Simulation summary

[HSE06] wurtzite gallium nitride, Cd–In defect pair (Cd_Ga–In_Ga), charge 0, spin 1/2, about Cs symmetry, nucleus: Ga with 4 N at 1.94 to 1.95 Å, 4.36 Å from the atom with the most spin, mean of 2 alike (remark: the isotropic part lacks core polarization): gallium-69 hyperfine parameter along the principal axis of weakest coupling = -9.28 MHz, intermediate-magnitude principal value of the ⁶⁹Ga hyperfine tensor = -11.3 MHz, principal value of A(⁶⁹Ga) with the greatest magnitude = -11.6 MHz
[HSE06] monoclinic gallium oxide, Ge–Mg defect pair (Ge_Ga–Mg_Ga), charge +1, spin 1/2, on the Ga site with 4 O at a mean 1.84 Å and the Ga site with 6 O at a mean 2.00 Å, about C1 symmetry, nucleus: Ga with 4 O at 1.82 to 1.91 Å, 3.25 Å from the atom with the most spin (remark: the isotropic part lacks core polarization): gallium-69 hyperfine parameter along the principal axis of weakest coupling = -37.7 MHz, intermediate-magnitude principal value of the ⁶⁹Ga hyperfine tensor = -38.9 MHz, principal value of A(⁶⁹Ga) with the greatest magnitude = -39.8 MHz